{"formula": "L12 FeNi3", "sg": "Pm-3m", "xc": "r²SCAN", "formation energy from the elements [eV atom⁻¹]": -0.1}
{"formula": "Cu2As", "sg": "P4/nmm", "xc": "r2SCAN+rVV10", "formation energy from the elements [eV atom⁻¹]": 0.0}
{"formula": "K2GaCO7P", "sg": "No. 11", "xc": "r²SCAN", "formation energy from the elements [eV atom⁻¹]": -2.1}
{"formula": "V3Bi2Sr3O14", "sg": "No. 2", "xc": "r²SCAN", "formation energy from the elements [eV atom⁻¹]": -2.5}
{"formula": "Ti9ScN10", "sg": "No. 2", "xc": "r²SCAN", "formation energy from the elements [eV atom⁻¹]": -2.0}
{"formula": "calcium gallate (CaGa2O4)", "sg": "No. 4", "xc": "r2SCAN+rVV10", "formation energy from the elements [eV atom⁻¹]": -2.5}
{"formula": "stannite-type GaZn2CuS4", "xc": "r2SCANh", "formation energy from the elements [eV atom⁻¹]": -0.9}
{"formula": "Hf3MgN4", "sg": "No. 166", "xc": "r²SCAN", "formation energy from the elements [eV atom⁻¹]": -1.8}
{"formula": "TaBi3O8", "sg": "No. 7", "xc": "r2SCAN+rVV10", "formation energy from the elements [eV atom⁻¹]": -1.8}
{"formula": "CoBa2TeO6", "sg": "No. 164", "xc": "r²SCAN", "formation energy from the elements [eV atom⁻¹]": -2.1}
{"formula": "ScSbS3", "sg": "No. 62", "xc": "r2SCAN+rVV10", "formation energy from the elements [eV atom⁻¹]": -1.3}
{"formula": "BaTeS3", "sg": "No. 62", "xc": "r2SCAN+rVV10", "formation energy from the elements [eV atom⁻¹]": -1.1}
{"formula": "Ga4CdSb4S", "sg": "No. 160", "xc": "rev-vdW-DF2", "formation energy from the elements [eV atom⁻¹]": -0.2}
{"formula": "Al3Au4", "sg": "No. 139", "xc": "r²SCAN", "formation energy from the elements [eV atom⁻¹]": -0.4}
{"formula": "Ca4S3", "sg": "No. 166", "xc": "r2SCAN+rVV10", "formation energy from the elements [eV atom⁻¹]": -2.1}
{"formula": "cubic antiperovskite Na3OI", "xc": "r²SCAN", "formation energy from the elements [eV atom⁻¹]": -1.4}
{"formula": "rhombohedral gallium fluoride", "xc": "r²SCAN", "formation energy from the elements [eV atom⁻¹]": -2.9, "measured": "formation enthalpy = -1163 kJ/mol, or -3.0134 eV/atom (hexagonal)"}
{"formula": "Ta4NbGe3", "sg": "I4/mcm", "xc": "r²SCAN", "formation energy from the elements [eV atom⁻¹]": -0.4}
{"formula": "Cr3Si-type RhNb3", "xc": "r²SCAN", "formation energy from the elements [eV atom⁻¹]": -0.3}
{"formula": "gahnite (zinc aluminate)", "xc": "r2SCANh", "formation energy from the elements [eV atom⁻¹]": -2.9, "measured": "formation enthalpy = -2071 kJ/mol (298 K)"}
{"formula": "KSbS2", "sg": "No. 15", "xc": "r2SCAN+rVV10", "formation energy from the elements [eV atom⁻¹]": -0.9}
{"formula": "Pt5Cr", "sg": "No. 65", "xc": "r2SCAN+rVV10", "formation energy from the elements [eV atom⁻¹]": -0.2}
{"formula": "SnCrCuS4", "sg": "No. 91", "xc": "r²SCAN", "formation energy from the elements [eV atom⁻¹]": -0.7}
{"formula": "Mg2Co3Si", "sg": "R-3m", "xc": "r²SCAN", "formation energy from the elements [eV atom⁻¹]": -0.2}
{"formula": "CuNdO2", "sg": "No. 166", "xc": "r²SCAN", "formation energy from the elements [eV atom⁻¹]": -2.4}
{"formula": "ZnHf2N", "sg": "No. 194", "xc": "r²SCAN", "formation energy from the elements [eV atom⁻¹]": -1.1}
{"formula": "antiperovskite tetramanganese nitride", "sg": "No. 221", "xc": "r²SCAN", "formation energy from the elements [eV atom⁻¹]": -0.3, "measured": "formation enthalpy = -130.5 kJ/mol (298 K)"}
{"formula": "La2SiN3", "sg": "No. 64", "xc": "r²SCAN", "formation energy from the elements [eV atom⁻¹]": -1.5}
{"formula": "Co2Sc3Ge3", "sg": "No. 63", "xc": "GGA-PBEsol", "formation energy from the elements [eV atom⁻¹]": -0.8}
{"formula": "Ga2BaB2O7", "sg": "No. 63", "xc": "HSE06", "formation energy from the elements [eV atom⁻¹]": -2.5}
{"formula": "In3La", "sg": "No. 221", "xc": "r²SCAN", "formation energy from the elements [eV atom⁻¹]": -0.6, "measured": "formation enthalpy = -49.94 kcal/mol (AuCu3 type, 298 K, DTA)"}
{"formula": "ordered Mg0.5Zn0.5S", "sg": "No. 122", "xc": "r2SCAN+rVV10", "formation energy from the elements [eV atom⁻¹]": -1.3}